HSE gives CsSrSb (P4/nmm, #129) a calculated band-gap energy of 1.88 eV.